Computed values

bare Cu(111) surface, C atom (in C2H4; bonded to 2 H and C, and to Cu of the surface; one of 2 alike) of the adsorbed product of the step Et* → CH2=CH2* + H* (earlier: Et is adsorbed alone), at a coverage of 1.14/nm² by RPBE ΔSCF on r2SCAN+rVV10 geometries (remark: not checked against measurements; the product may have lower forms) → C 1s binding energy shift with respect to C bound to 3 H and another C in gaseous C2H6 (adsorbate-free surface's work function added) -2.10 eV
aqueous conversion of [WF3(OH)2(H2O)]⁻ (octahedral, triplet) to [WF3(OH)2]⁻ (trigonal bipyramidal, triplet), H₂O(l) used to balance the equation by ωB97M-V/SMD//B3LYP-D4 with no outer waters (remark: not checked against measurements; a species may have a lower form) → ΔG° at 25 °C 17.8 kJ/mol
Si vacancy (V_Si) near the SiO2/4H-SiC(1-100) interface, 0.2 Å deep in the 4H-SiC at interface 2, bonded to 3 C atoms and 1 O atoms by DFT-HSE06 (remark: one site in one model; the defect moves or rebonds away from this site; this method missed its lab check) → isotropic 29Si hyperfine parameter at the most spin-polarized atom in charge state +1 -415.8 MHz
wurtzite Al0.67Sc0.33N(0001) capacitor with Ru(0001) electrodes under short-circuit boundary conditions, 8 cation planes thick, ordered alloy with zigzag chains of the rarer cation, hcp Ru strained to fit the film, abrupt single-domain model, with 1/3 N added for each outermost cation at its top interface, polarized away from the top interface, at the interface that the polarization points away from by r2SCAN+rVV10 (remark: not checked against measurements) → number of contacts per unit area between film N and electrode Ru atoms 21.7 per nm², minimum d(N–Ru) across the interface (film N, electrode Ru) 1.87 angstrom, mean contact distance d(N_film–Ru_electrode) 2.14 angstrom, number of contacts per unit area between film Sc and electrode Ru atoms 14.5 per nm², minimum d(Sc–Ru) across the interface (film Sc, electrode Ru) 2.88 angstrom, mean contact distance d(Sc_film–Ru_electrode) 3.36 angstrom
hydroxylated α-Al2O3(0001) surface with 15.3 nm⁻² of bridging OH, reaction O-H* + SiH2(NMe2)2 → O-SiH2(NMe2)* + HNMe2 (first ligand exchange), simulation cell of area 1.37 nm² by r2SCAN+rVV10 → Si–O interatomic distance for the new bond in the product structure 1.63 angstrom
amorphous In-Ga-Zn oxide (In:Ga:Zn = 3:2:1), Ga atom (neighbours O at 1.80, 1.88 and 2.01 Å; H at 1.57 Å; nearest metal In at 3.18 Å; 1.57 Å from the defect) at an O vacancy holding one H (charge -1; as H on metal; the missing O was bonded to 1 In, 1 Ga and 2 Zn; nearest metals Ga at 1.8 Å, Zn at 2.1 Å, In at 2.4 Å, Zn at 2.7 Å and Ga at 3.2 Å) by DFT-r2SCAN (remark: not checked against measurements; a learned potential made the glass; it may ionize in a larger cell; metals trap two of the electrons, and in HSE06 such forms are almost never as stable as charge +1; without the cell's charged background, about 0.2 eV higher per unit of positive charge; with the core hole its sign may differ) → Ga 1s binding energy shift without final-state effects, relative to the Ga average in the defect-free film 0.52 eV, defect-induced initial-state shift in the Ga 1s binding energy of the same atom 0.18 eV
hydroxylated monoclinic ZrO2(-111), with 4.5 bridging OH per nm², C atom (in C11H19O2; bonded to O and 2 C; one of 2 alike) of reacted 2,2,6,6-tetramethyl-3,5-heptanedione (enol) (split into C11H19O2 (on Zr) and H (on O)), coverage 0.56 per nm² by r2SCAN ΔSCF on r2SCAN+rVV10 geometries (remark: not checked against measurements; other products may be lower; less sure, as electrons probably drifted into a level that the hole pulls down) → core-level C 1s binding-energy shift (relative to C bonded to O and 2 C in gaseous Hthd, a mean over 2 such atoms) -0.77 eV, final-state (screening) part of the C 1s shift (relative to C bonded to O and 2 C in gaseous Hthd, a mean over 2 such atoms) -1.27 eV
reaction Al(N(CH3)2)3* + ZrCpCl3* → Al(N(CH3)2)3Cl* + ZrCpCl2* on Al-terminated D023-ZrAl3(110) by rev-vdW-DF2 → r(Zr···Cl) of the scissile bond in the transition structure 3.35 angstrom, Al-Cl bond length in the transition state (forming bond) 2.73 angstrom, modulus of the imaginary harmonic frequency of the transition structure on a rigid slab 112 1/cm, net atomic Bader charges summed over the adsorbate in the transition state -1.74 e, ZPVE correction to the forward barrier height 0.01 eV
hafnon (HfSiO4), nearest-neighbor B_Si–F_O pair, charge +1, spin 1/2, about Cs symmetry, nucleus: Hf with 8 O at 2.04 to 2.38 Å, 2.38 Å from the atom with the most spin by PBEsol on HSE06 geometries → integrated spin magnetization in the atom's Voronoi volume -0.005 electrons
GaN, nearest-neighbor Ca_Ga–P_N pair, net spin moment: 1 μB for charge +2, 0 μB for charge +1, metastable defect configuration for charge +2 by HISS (remark: it has rearranged away from the named sites; one charge is never the lowest (negative U)) → generalised configuration coordinate offset ΔQ between the +2 and +1 charge states 2.15 amu^½ Å, maximum atomic displacement between charge states +2 and +1 0.16 angstrom
a single W adatom on Ag(111) under 3% of biaxial tension by DFT-PBEsol (remark: the same calculation in r2SCAN+rVV10 missed its lab check on metal adatoms) → adatom binding energy relative to the free atom (negative = bound) -2.765 eV
zinc-blende GaAs (space group F-43m), Si on As's site next to Si on As's site, charge -1, spin 1/2, about C2v symmetry, nucleus: As with 4 Ga at 2.45 to 2.46 Å, 8.05 Å from the atom with the most spin, mean of 2 alike by PBEsol on HSE06 geometries (remark: probably depends on the cell's size; the isotropic part lacks core polarization; in a test radical the isotropic part was over 25% off the all-electron value) → Fermi contact hyperfine constant of ⁷⁵As 1.46 MHz, axial component T of the As-75 hyperfine tensor (A∥ = a_iso + 2T) 7.99 MHz
alpha-quartz GeO2 (space group #152), Pd_i by DFT-HSE06 (remark: a lower state may be missing; less sure for a partly filled d or f shell; the host's gap may be too narrow; this method missed its lab check) → (2+/3+) level relative to the valence band maximum 0.73 eV, (2+/3+) level's depth below the conduction band minimum 4.86 eV, (+/2+) level relative to the valence band maximum 1.50 eV, (+/2+) level's depth below the conduction band minimum 4.09 eV, (0/+) level relative to the valence band maximum 4.22 eV, (0/+) level's depth below the conduction band minimum 1.36 eV
As DB with one Al, one Ga and one In back bond near the Al2O3/As-terminated In0.5Ga0.5As(001) interface, 1.1 Å into the In0.5Ga0.5As from interface 1, the upper As-terminated (001) face of In0.5Ga0.5As against Al2O3, total charge 0, reaction: among the atoms of As• + NH3, a step that breaks As-As and N-H and forms As-H and As-N by HISS (remark: one path at one site in one model; a more direct path may be much lower; an end point may not be fully relaxed; not checked against measurements) → forward reaction barrier 1.26 eV, barrier height for the reverse reaction 0.52 eV
polar o-HfO2 co-doped on the cation sublattice with Sc (12.5%) and Mo (6.25%), cell and ions relaxed to zero stress, single Hf26Sc4Mo2O64 SQS cell, single-domain state, 1 along the long axis, 3 along P measured from the fluorite phase by DFT (LDA) (remark: not checked against measurements) → 33 component of the piezoelectric strain tensor d -2.7 pm/V, 31 component of the piezoelectric strain tensor d -3.3 pm/V, 32 component of the piezoelectric strain tensor d -2.1 pm/V, 15 component of the piezoelectric strain tensor d -3.6 pm/V, 24 component of the piezoelectric strain tensor d 7.9 pm/V, effective piezoelectric coefficient d33,f of a clamped film along c -4.32 pm/V
cubic (B1) Al0.67Sc0.33N with 8.33% cation-site Si and 8.33% anion-site C substitution, relaxed lattice parameters and positions (zero stress), one Al28Sc16Si4C4N44 SQS, no configurational averaging by DFT (LDA) (remark: not checked against measurements) → a-axis lattice parameter 4.189 angstrom
gaseous Y(NMe2)3⁺, doublet, cation of: tris(dimethylamido)yttrium by ωB97X-D3(BJ) → zero-point energy EZP 6.614 eV
Ru (space group #194), C_i–P_Ru defect pair, 96-site supercell, pair separation 3.48 Å, 3 common host neighbors, C coordinated by 6 Ru by DFT-r2SCAN → relaxation volume change ΔV_rel on pairing 0.1 Å3, maximum displacement d_max of the host atoms 0.14 angstrom, net Bader charge of carbon -0.84 e, minimum C-Ru distance 1.99 angstrom, net Bader charge of phosphorus -0.33 e, minimum P-Ru distance 2.54 angstrom
gas-phase silyl-transfer TS leading from the reactants CuI and Si2Cl6 to the products Cu(SiCl3) and SiCl3I, reaction path with 2S+1 = 1 by ωB97X-D3(BJ) → length of the forming Si–I bond 2.95 angstrom, MBO(Si···I) for the bond being formed 0.38
reaction Cu(iPr-amd)* + H* → Cu* + HiPr-amd* on Al/Cu-terminated θ-CuAl2(101), HiPr-amd: N,N'-diisopropylacetamidine, iPr-amd: N,N'-diisopropylacetamidinate by rev-vdW-DF2 (remark: this method missed its lab check) → activation barrier from reactants adsorbed at infinite separation 1.39 eV
ordered Hf0.5Zr0.5O2 (space group #7), nearest-neighbor La_Zr–Y_Hf pair, polar orthorhombic phase, Hf and Zr in alternate (001) planes, charge -1, spin 1/2, about C1 symmetry, nucleus: Hf with 7 O at 2.01 to 2.34 Å, 2.06 Å from the atom with the most spin by DFT-HSE06 (remark: this charge is never the stable one; the isotropic part lacks core polarization) → isotropic hyperfine coupling constant of ¹⁷⁷Hf -25.0 MHz, dipolar ¹⁷⁷Hf hyperfine coupling constant T (A∥ = a_iso + 2T) -1.04 MHz
low-density a-InGaZnO4 (4.75 g/cm³) with interstitial F, avg. over sites by HSE06 (relaxed in HSE06) (remark: a learned potential made the glass; not checked against measurements; a lower hop is often missed; one hop doesn't show how mobile it is) → minimum Ea for a single F hop (q = -1) 0.84 eV
ordered Ga0.875Al0.125As (space group #216), Sb_Al, ordered phase of the alloy by G₀W₀@r2SCAN + r2SCAN relaxation energies (remark: spin-orbit coupling matters here, and is left out; not converged with the cell's size; not checked against measurements) → (+/2+) level relative to the valence band maximum 0.85 eV, (0/+) level relative to the valence band maximum 1.27 eV
free-standing (001) slab of antipolar orthorhombic (Pbca) ZrO2 with 6 cation layers, 10.1 × 5.3 × 5.1 Å cell setting, bare surfaces, 2 Zr replaced by Y in the topmost cation layer and 1 O removed from the slab per 53 Å² cell by LDA on r2SCAN+rVV10 geometries (remark: the same calculation in r2SCAN+rVV10 missed its lab check; includes a lasting rearrangement of the host; the doped film is only metastable with the dopants in the middle; includes a rearrangement of a face with the dopants in the middle) → energy of segregation from the film centre (negative if exothermic) -0.602 eV per Y
amorphous Y2Si2O7 network, one He atom, at one cell's bottleneck, in a ring of 3 Y, 3 Si and 6 O atoms, centred 1.92 Å from the nearest atom of the undisturbed glass, closest contact He to O 2.19 Å by r2SCAN on r2SCAN+rVV10 geometries (remark: not checked against measurements; a learned potential made the glass) → permeation activation energy EP (maximum along the most favorable pathway through the glass, measured from the free gas) 0.87 eV, overall diffusion barrier along the optimal minimum-energy path (MEP) through the glass, referenced to the lowest-energy site 0.77 eV
the gas-phase protolysis B(CH3)3 + N2H4 → B(CH3)2(NHNH2) + CH4 by transition-state theory with Eckart tunneling on PBE0-D3(BJ)//ωB97X-D3(BJ) (remark: the same calculation in ωB97M-V missed its lab check on rates) → log10 of the bimolecular rate constant in cm³/(molecule·s) at 100 °C (high-pressure limit) -24.4, log10 of the bimolecular rate constant in cm³/(molecule·s) at 200 °C (high-pressure limit) -22.4, log10 of the bimolecular rate constant in cm³/(molecule·s) at 300 °C (high-pressure limit) -21.0, log10 of the bimolecular rate constant in cm³/(molecule·s) at 400 °C (high-pressure limit) -19.9
V_N–H pair near the Si3N4/GaN heterointerface on the polar faces, 1.4 Å into the GaN from its (0001) gallium-face interface with Si3N4 (interface 1) by DFT-HSE06 (remark: one site in one model; one charge is only metastable; the passivant doesn't stay bonded at the defect; the defect moves or rebonds away from this site; its depth differs with its charge; this method missed its lab check) → 0/-1 trap level above the GaN valence band edge 3.34 eV, -1/-2 trap level above the GaN valence band edge 3.50 eV
gas-phase oxidative addition Ru(tmm)(CO)2 + H2S → RuH(tmm)(SH)(CO)2, tmm: trimethylenemethane by PBE0-D3(BJ)//ωB97X-D3(BJ) (remark: the same calculation in ωB97M-V missed its lab check on activation energies) → TS enthalpy relative to isolated reactants (triplet surface, T = 298 K) 102.9 kJ/mol
Pmc2₁ MgZnO2 with an Ga-for-Zn substitution level of 3.12% (6.6×10²⁰ cm⁻³), periodically doped ordered alloy, neutral impurities, r2SCAN cell parameters from before doping, excluding SOC by LAK on r2SCAN geometries (remark: the same calculation in HSE06 missed its lab check) → Burstein–Moss shift ΔEBM (undoped host, rigid bands, same electron concentration) 0.746 eV, optical effective mass of the undoped host in the rigid-band approximation at the same electron concentration 0.441 m₀, rigid-band unscreened plasma energy of the pristine host at equal electron density 1.44 eV
Al0.25Ga0.75N grown pseudomorphically on GaN(0001), N atom (bonded to 1 Al at 1.91 Å and 3 Ga at 1.94 to 1.96 Å; 3.2 Å from the defect's centre; 4.1 Å into the Al0.25Ga0.75N from the interface at the N face (000-1) of GaN) at an N vacancy (charge +1; 4.1 Å into the Al0.25Ga0.75N from the interface at the N face (000-1) of GaN) in a stack by HSE06 ΔSCF (remark: atoms' shifts narrowly missed their lab check; one small model of the interface; the alloy is an ordered stand-in) → N 1s core-level shift (CLS) referenced to the same atom in the defect-free cell 0.39 eV
interstitial H in amorphous In-Sb oxide (In:Sb = 5:1), mean over sites by r2SCAN + transition-state theory (remark: a learned potential made the glass; not checked against measurements; in r2SCAN it would probably ionise first at some sites) → log10 hopping rate [s⁻¹], easiest (lowest-Ea) H hop among metals, charge -1, 100 °C 5.8, log10 hopping rate [s⁻¹], easiest (lowest-Ea) H hop among metals, charge -1, 250 °C 7.9, log10 hopping rate [s⁻¹], easiest (lowest-Ea) H hop among metals, charge -1, 400 °C 9.0
extra Co atom in amorphous sp²-bonded BN, net charge +1, Fermi energy at midgap, cell average over ground-state sites by r2SCAN+rVV10 on r2SCAN geometries (remark: not checked against measurements; the glass is a bond-switching model; the glass settled further in some cells) → solution energy with respect to elemental bulk Co 1.53 eV, solution energy relative to an isolated Co atom -3.36 eV